DFT results

Ca2AuO2Cl (space group R-3m) by PET-MAD-S 1.6 (machine-learned potential) (remark: without LO-TO splitting) → top optical phonon 614 cm⁻¹